| Compound | Theory | Remark | Thermochemical threshold energy at 0 K [eV] |
|---|---|---|---|
| gas-phase dissociative electron attachment e⁻ + La(NH2)(NMe2)2 → La(NH2)(NMe2)⁻ + NMe2 | r²SCAN-D4//ωB97X-D3(BJ) | not checked against measurements | 2.77 |